Simulation summary

BaAgGa in P-6m2 / r2SCAN+rVV10 / density: 6.13 g/cm³ / energy above competing phases: 83 meV/atom / cohesive energy: 3.15 eV/atom / states at Fermi level: 0.66 per eV per atom
K₂ThC₆Sb₂ in P3̄m1, trigonal / DFT-r2SCAN / density: 4.54 g/cm³ / energy above competing phases: 41 meV/atom / cohesive energy: 5.64 eV/atom / states at Fermi level: 0.35 per eV per atom
CaCu₂Zn₃ in P6/mmm, hexagonal / DFT-r2SCAN / density: 6.25 g/cm³ / energy above competing phases: -11 meV/atom / cohesive energy: 2.62 eV/atom / states at Fermi level: 0.39 per eV per atom
CaCuGe in P4/nmm, tetragonal / r2SCAN+rVV10 / density: 4.97 g/cm³ / cohesive energy: 3.96 eV/atom / states at Fermi level: 0.486 per eV per atom
LaNiCuGe2 in I-4m2 / r2SCAN+rVV10 / density: 7.73 g/cm³ / energy above competing phases: 22 meV/atom / cohesive energy: 4.94 eV/atom / states at Fermi level: 0.42 per eV per atom
Pt₃Bi₂ in P6̄m2, hexagonal / r2SCAN+rVV10 / density: 15.77 g/cm³ / energy above competing phases: 251 meV/atom / cohesive energy: 4.66 eV/atom / states at Fermi level: 0.69 per eV per atom
NaLi₂PdH₃ in P4/mmm, tetragonal / DFT-r2SCAN / density: 3.16 g/cm³ / cohesive energy: 2.59 eV/atom / states at Fermi level: 0.05 per eV per atom
Rb₃LuGe₃O₉ in Pna2₁, orthorhombic / DFT-r2SCAN / density: 4.46 g/cm³ / energy above competing phases: 14 meV/atom / cohesive energy: 4.98 eV/atom
TbPd₂Ge₂ in I4/mmm, tetragonal / DFT-r2SCAN / density: 9.44 g/cm³ / energy above competing phases: -27 meV/atom / states at Fermi level: 0.47 per eV per atom
BiBrCl₂ in C2/m, monoclinic / r2SCAN+D4 / density: 4.72 g/cm³
Ba₂HfSnO₆ in Fm3̄m, cubic / DFT-PBEsol / density: 7.83 g/cm³
RbSrBi₂O₆ in P4/mmm, tetragonal / DFT-r2SCAN / density: 7.38 g/cm³ / energy above competing phases: 4 meV/atom / cohesive energy: 4.05 eV/atom / states at Fermi level: 0.08 per eV per atom
SnAsI in P3m1 / r2SCAN+rVV10 / density: 5.20 g/cm³ / energy above competing phases: 109 meV/atom / cohesive energy: 2.85 eV/atom
Li₂IrF in P6₃/mmc, hexagonal / optB86b-vdW / density: 8.81 g/cm³ / energy above competing phases: 55 meV/atom / states at Fermi level: 0.39 per eV per atom
NaCeBr5 in I-4 / r2SCAN+rVV10 / density: 3.87 g/cm³ / cohesive energy: 3.54 eV/atom
LiScAu₂ in Fm3̄m, cubic / DFT-r2SCAN / density: 10.63 g/cm³ / energy above competing phases: 8 meV/atom / cohesive energy: 3.83 eV/atom / states at Fermi level: 0.60 per eV per atom